Computed values

In_Hf point defect close to the interface of amorphous HfO2 on amorphous In2O3, 6-coordinated site (all O) in amorphous HfO2, 2.2 Å away from interface 1 by r2SCAN meta-GGA (remark: one site in one model; a metastable level in HSE06; involves a charge at which the stack's own anions bond to each other; the same calculation in HSE06 missed its lab check) → Fermi level above the amorphous In2O3 VBM at which charge states +1 and 0 have equal formation energy 0.78 eV